Compound, Space group, System, Method, Remark, Result
3C-silicon carbide, -, "F on the C site (FC), 3C polytype, charge +2, spin 1/2, about C3v symmetry, nucleus: F with 1 Si at 1.82 Å, part of the defect, 2.35 Å from the atom with the most spin", r2SCAN on HSE06 geometries, probably depends on the cell's size, Voronoi atomic spin population ρ 0.046 electrons
monoclinic hafnium oxide, P2₁/c, "interstitial O (Oᵢ), charge -1, spin 1/2, about C1 symmetry, nucleus: Hf with 7 O at 2.05 to 2.25 Å, 3.17 Å from the atom with the most spin", r2SCAN on HSE06 geometries, this charge is never the stable one, Voronoi atomic spin population ρ -0.006 electrons
silicon, -, "pair made of an interstitial Fe atom and substitutional Ga (Feᵢ–Ga_Si), charge +1, spin 2, about Cs symmetry, nucleus: Si with 3 Si at 2.35 to 2.37 Å, 1 Ga at 2.44 Å and 1 Fe at 2.81 Å, 2.81 Å from the atom with the most spin", hybrid DFT (HSE06), -, Voronoi atomic spin population ρ 0.024 electrons; N_s↑ − N_s↓ in the atom's PAW sphere 0.004 electrons; PAW-sphere p spin population of the atom 0.009 electrons; integrated d spin density inside the atomic PAW sphere 0.001 electrons
beta-Si3N4, P63/m, "C on Si's site next to a vacancy of N, charge 0, spin 1/2, on the N site with 3 Si at a mean 1.73 Å, about Cs symmetry, nucleus: Si with 4 N at 1.73 to 1.74 Å, 5.17 Å from the atom with the most spin, mean of 2 alike", PBEsol on HSE06 geometries, -, Voronoi atomic spin population ρ 0.002 electrons
rutile (titanium dioxide), -, "pair made of an interstitial H atom and an interstitial H atom (Hᵢ–Hᵢ), charge +1, spin 1/2, about C1 symmetry, nucleus: Ti with 6 O at 1.99 to 2.04 Å, with the most spin", DD-PBE0 on HSE06 geometries, this charge is never the stable one, Voronoi atomic spin population ρ 0.589 electrons
Si2N2O, Cmc21, "O on N's site next to a vacancy of N, charge -1, spin 1/2, about C1 symmetry, nucleus: Si with 1 O at 1.68 Å, 2 N at 1.76 to 1.80 Å and 1 Si at 2.36 Å, 2.36 Å from the atom with the most spin", r2SCAN on HSE06 geometries, -, Voronoi atomic spin population ρ 0.204 electrons
gallium nitride, -, "pair made of the Ga vacancy and F on the N site (VGa–FN), charge 0, spin 1/2, about C1 symmetry, nucleus: F with 3 Ga at 2.06 to 2.11 Å, part of the defect, 3.62 Å from the atom with the most spin", hybrid DFT (HSE06), -, Voronoi atomic spin population ρ 0.000 electrons
hexagonal lanthanum oxide, P3̄m1, "pair made of an interstitial H atom and the O vacancy (Hᵢ–V_O), charge -2, spin 3/2, on the O site with 4 La at a mean 2.39 Å, about C3v symmetry, nucleus: La with 6 O at 2.41 to 2.78 Å, with the most spin", PBEsol on HSE06 geometries, the ground state is unsure, Voronoi atomic spin population ρ 0.424 electrons
HfSiO4, I41/amd, "vacancy of Si, charge -3, spin 1/2, about Cs symmetry, nucleus: Hf with 8 O at 1.91 to 2.35 Å, 4.5 Å from the atom with the most spin", PBEsol on HSE06 geometries, this charge is never the stable one, Voronoi atomic spin population ρ 0.003 electrons
zinc-blende SiGe, F4̄3m, "pair made of an interstitial H atom and the Si vacancy (Hᵢ–V_Si), an ordered alloy, charge 0, spin 1/2, about Cs symmetry, nucleus: Ge with 3 Si at 2.40 to 2.50 Å and 1 H at 2.75 Å, 3.71 Å from the atom with the most spin, mean of 2 alike", r2SCAN on HSE06 geometries, -, Voronoi atomic spin population ρ 0.030 electrons
cassiterite (tin dioxide), -, "Al on the Sn site (AlSn), charge 0, spin 1/2, about C2v symmetry, nucleus: Sn with 6 O at 2.06 to 2.09 Å, 4.14 Å from the atom with the most spin, mean of 4 alike", DD-PBE0 on HSE06 geometries, -, Voronoi atomic spin population ρ 0.000 electrons
low quartz (silica), -, "pair made of interstitial O and Sn on the Si site (Oᵢ–Sn_Si), charge +2, spin 1, about C1 symmetry, nucleus: Si with 4 O at 1.56 to 1.92 Å, 2.77 Å from the atom with the most spin", DD-PBE0 on HSE06 geometries, -, Voronoi atomic spin population ρ 0.018 electrons